Crystal, System, Theory, Remark, Result
"cleavage of oxygen from surface-bound CH3CH(CH3)O, with CH3CHCH3 and O both staying adsorbed, on Al3Ti(110) terminated by aluminum", -, optB88-vdW//rev-vdW-DF2, "the same calculation in rev-vdW-DF2 missed its lab check; the barrier may be too low, as DFT didn't follow the whole path", Ea from the adsorbed reactant 0.66 eV
reaction Al(CH2CHCH2)(N(CH3)2)* → Al(N(CH3)2)* + CH2CHCH2* on Al/Ir-terminated IrAl(110), -, optB88-vdW//rev-vdW-DF2, the same calculation in rev-vdW-DF2 missed its lab check, Ea from the adsorbed reactant 0.55 eV
gaseous InBr3(OMe2)⁺, "doublet, cation of: tribromo(dimethyl ether)indium", ωB97X-D3(BJ), -, vibrational zero-point energy 2.306 eV
HfO2 on (110) GaAs, O atom (bonded to 4 Hf at 2.17 to 2.25 Å; 4.8 Å into the amorphous HfO2 from the interface) in a stack, PBEsol ΔSCF on HSE06 geometries, atoms' shifts narrowly missed their lab check; one small model of the interface, O 1s BE shift (reference: mean peak position inside the amorphous HfO2 film) 0.13 eV; initial-state O 1s core-level shift with respect to the average line position inside the a-HfO2 0.17 eV; O 1s binding-energy shift due to final-state effects (reference: average line inside the amorphous HfO2 film) -0.04 eV
single Pd adatom on a free-standing pristine 1T-PtSe2 monolayer, -, RPBE on r2SCAN+rVV10 geometries, the same calculation in r2SCAN+rVV10 missed its lab check, "adsorption energy at the most stable site, relative to the isolated atom (positive = bound) 1.72 eV"
gas-phase reaction GeHMe3 → GeHMe2 + Me, -, a collision-limit estimate on r2SCAN-D4//PBE0-D3(BJ), not checked against measurements, upper limit of log10 k∞ (k∞ in s⁻¹) at 200 °C -15.2; upper limit of log10 k∞ (k∞ in s⁻¹) at 300 °C -9.3; upper limit of log10 k∞ (k∞ in s⁻¹) at 400 °C -5.1
H interstitial in amorphous In-Zn-O (In:Zn = 1:1), -, DD-PBE0, "a learned potential made the glass; not checked against measurements; some of its traps are shallow in r2SCAN, and may ionise in a larger cell", standard deviation across sites of the energy of a hydroxyl next to two trapped electrons relative to the hydride in charge state -1 0.54 eV
gaseous MoOF4, 10 Pa in 100 Pa of N2, CCSD(T)//PBE0-D3(BJ), not checked against measurements, log10 of the equilibrium fraction of formula units present as monomers at 100 °C 0.0; log10 of the equilibrium fraction of formula units present as monomers at 200 °C 0.0; log10 of the equilibrium fraction of formula units present as monomers at 300 °C 0.0; log10 of the equilibrium fraction of formula units present as monomers at 400 °C 0.0
otherwise hydrogen-covered germanium (001)-(2×1) surface, "reaction SiHCl3(g) → SiCl3* + H* (dissociative adsorption) at the two atoms of one dimer (bare Ge and bare Ge), 2.56 nm² cell", RPBE//r2SCAN+rVV10, r2SCAN+rVV10 missed its lab check on barriers, "Ea from the adsorbed state 0.62 eV; TS energy vs. separated reactants 0.88 eV; Ea,rev 1.69 eV; overall activation energy, largest rise from any state to a later one 0.88 eV"
gas-phase EI fragmentation pathway SF2 + e⁻ → SF + F⁺ + 2e⁻, -, CCSD(T)//ωB97X-D3(BJ), not checked against measurements, thermochemical reaction threshold ΔE(0 K) 21.11 eV
4H-silicon carbide, "Sb_Si defect, 4H polytype, hexagonal (h) Si site, charge +1, no free-carrier scattering, averaged over directions", PBEsol (partly with r2SCAN force constants) + T-matrix and Boltzmann transport, "the same calculation in r2SCAN missed its lab check on dopants that give free carriers; the defect's scattering is probably a little low; from a small supercell, whose images affect the defect strongly", 300 K lattice thermal conductivity at a defect density of 1E17 cm-3 420 W m-1 K-1; phonon heat conductivity for 1 × 10¹⁸ defects per cubic centimetre at 300 K 387 W m-1 K-1; κL at 300 K with 1 × 10¹⁹ defects/cm³ 293 W m-1 K-1; phonon thermal conductivity at 300 K and a defect density of 1 × 10²⁰ cm⁻³ 157 W m-1 K-1
baddeleyite-type hafnium dioxide, "(C_O–H_i) defect complex, charge +3, at a 3-fold site of O, C1 symmetry, local vibrational mode: the 3rd highest of 5, a bend or wag of H across its bond to C", HSE06 at r2SCAN's lattice, -, wave number within the harmonic approximation 1180 cm-1